Simulation summary

Calculations on Ru(Me-amd)2 adsorbed on Ru(10-11) (Me-amd: N,N'-dimethylacetamidinate) with rev-vdW-DF2 yield a shortest Ru-Ru bond length at the adsorbate/surface interface of 2.59 angstrom, a shortest N-Ru distance (adsorbate N, surface Ru) of 2.03 angstrom, a shortest C-Ru distance (adsorbate C, surface Ru) of 2.15 angstrom, a longest ruthenium-nitrogen bond length in the adsorbate of 2.08 angstrom, a longest carbon-nitrogen bond length in the adsorbate of 1.48 angstrom and an intra-adsorbate C–C bond length of 1.51 angstrom.